First-principles data

Li<sub>2</sub>Na<sub>2</sub>TeSe [R3m] by GGA-PBE => bulk elastic modulus 25 GPa
RhO<sub>2</sub>, sheet, under an in-plane biaxial strain of +2% by GGA-PBEsol => DOS within ~0.2 eV of E<sub>F</sub> 0.974 states/eV per atom, E<sub>strained</sub> − E<sub>unstrained</sub> 11.86 meV/atom, mean in-plane 2D stress (positive = tensile) 3.549 N/m